Formula	System	Method	net unpaired electron count at an internuclear distance of 1.1 Å	net unpaired electron count at an internuclear distance of 1.2 Å	net unpaired electron count at an internuclear distance of 1.3 Å	net unpaired electron count at an internuclear distance of 1.4 Å	net unpaired electron count at an internuclear distance of 1.5 Å	net unpaired electron count at an internuclear distance of 1.8 Å
isolated system of one neutral argon atom and one neutral iron atom	unrestricted formalism, lowest electronic state obtained	scalar-relativistic r2SCAN	2	2	2	2	2	4